First-principles data

an O dangling bond (backed by one Si) near the interface of amorphous SiO2 on monolayer MoS2, 0.5 Å into the amorphous SiO2 from interface 1 by r2SCAN+rVV10 (remark: one site in one model; a metastable level in HSE06; includes a wider rearrangement of the stack; the same calculation in HSE06 missed its lab check) => transition level above valence band of monolayer MoS2 (+1/0) 0.80 eV, transition level above valence band of monolayer MoS2 (0/-1) 0.65 eV
S_O near the a-HfO₂/monolayer MoS₂ interface, site in the amorphous HfO₂ film, 0.9 Å off interface 2, CN = 3 (Hf) by HSE06+D3(BJ) (remark: one site in one model; a metastable level; a nearby site is lower; a lower state of another sort isn't counted; includes a wider rearrangement of the stack; this method missed its lab check) => transition level above valence band of monolayer MoS2 (+2/+1) 2.12 eV, transition level below conduction band of monolayer MoS2 (+2/+1) 0.00 eV, transition level above valence band of amorphous HfO2 (+2/+1) 3.03 eV, transition level below conduction band of amorphous HfO2 (+2/+1) 2.53 eV